Computed values

(010) clinopyroxene calcium magnesium metasilicate surface by DFT-r2SCAN -> surface energy 1.12 J/m^2
(10-11) Mg2MnF6 surface (space group P-31m, #162) by r2SCAN+U -> surface energy 0.65 J/m^2
U3Co2Si7 (space group Cmmm), (110) surface by DFT-r2SCAN -> surface energy 1.61 J/m^2
(010) Y2OsC2 surface (space group Pnma, #62) by DFT-r2SCAN -> surface energy 1.35 J/m^2
(20-1) Ag2Ga2SeS3 surface (space group C2, #5) by r2SCAN+rVV10 -> surface energy 0.57 J/m^2
Ga2ZrI6 (space group R-3), (10-11) surface by r2SCAN+D4 -> surface energy 0.15 J/m^2
(20-21) TiMnAs2 surface (space group P-3m1, #164) by DFT-r2SCAN -> surface energy 1.22 J/m^2
Be2Sn2AsP3 (space group C2), (30-1) surface by r2SCAN+rVV10 -> surface energy 1.14 J/m^2
(10-11) hcp thulium surface (space group P63/mmc, #194) by DFT-r2SCAN -> surface energy 1.16 J/m^2
(001) MnSc7In8Se16 surface (space group C2/m, #12) by DFT-r2SCAN -> surface energy 0.12 J/m^2
ZrNbO4 (space group C2/m), (110) surface by DFT-r2SCAN -> surface energy 0.94 J/m^2
(10-1) La4PdCu3 surface (space group Pm, #6) by DFT-r2SCAN -> surface energy 0.97 J/m^2
(11-1) Ag16CuZn7Sn8Te8S24 surface (space group Cm, #8) by r2SCAN+rVV10 -> surface energy 0.54 J/m^2
(10-10) Y2Ge surface (space group P-62m, #189) by DFT-r2SCAN -> surface energy 1.08 J/m^2
(001) Ba4Ti3O10 surface (space group Cmce, #64) by r2SCAN+rVV10 -> surface energy 1.00 J/m^2
(211) Ta4GaB surface (space group P4/mcc, #124) by DFT-r2SCAN -> surface energy 2.99 J/m^2
(023) Sc4AsS2 surface (space group Cmcm, #63) by r2SCAN+rVV10 -> surface energy 1.18 J/m^2
CuGa3As2Te2 (space group P-4m2), (001) surface by r2SCAN+rVV10 -> surface energy 0.56 J/m^2
(100) NaSbI4 surface (space group C2/m, #12) by r2SCAN+rVV10 -> surface energy 0.09 J/m^2
(103) Ac3P2S surface (space group Immm, #71) by DFT-r2SCAN -> surface energy 0.65 J/m^2
NiTi2O5 (space group Cmcm), (001) surface by DFT-r2SCAN -> surface energy 0.97 J/m^2
(0001) ScWSi surface (space group P-62m, #189) by DFT (LDA) -> surface energy 2.44 J/m^2
Hf9Mo4B (space group P63/mmc), (10-12) surface by DFT-r2SCAN -> surface energy 2.44 J/m^2
(011) Hf4GaC2 surface (space group Cmcm, #63) by DFT-r2SCAN -> surface energy 2.32 J/m^2